Calculated properties

When an O atom (bonded to 2 In and 2 Zn; 2.58 Å from the defect) at interstitial H (charge -1; as H on metal; nearest metals Ga at 1.8 Å, In at 2.0 Å, Zn at 2.3 Å, Ga at 2.9 Å and In at 3.2 Å) in a-InGaZnO4 is calculated with r2SCAN meta-GGA (remark: such values missed their lab check; a learned potential made the glass; usually not the lowest form at this charge; includes a lasting rearrangement of the glass), the electric quadrupole coupling constant C_Q of the O-17 nucleus is 1.03 MHz and the quadrupole asymmetry parameter η is 0.18.